r²SCAN+rVV10 predicts that monoclinic Y2SiO5 (10-1) on monoclinic HgCdO2 (100) has a separation work of 1.23 J m-2, a shortest distance across the interface of 2.27 Å and an interfacial dipole shift of -0.0461 eV.

r²SCAN+rVV10 predicts that Cmc21 Zn2PN3(100) on P42/mnm SnO2(100) has a separation work of 0.606 J m-2, a shortest distance across the interface of 2.02 Å and an interfacial dipole shift of -0.982 eV.

r²SCAN+rVV10 gives tetragonal CuInTe2 (001) on cubic SrTiO3 (100) a separation work of 0.353 J m-2, a shortest distance across the interface of 2.27 Å and an interfacial dipole shift of 2.26 eV.

r²SCAN+rVV10 predicts that Fm-3m Cu(100) on I-4 ZnGa2Se4(100) (remark: this method failed a lab check: work of separation) has a separation work of 1.12 J m-2.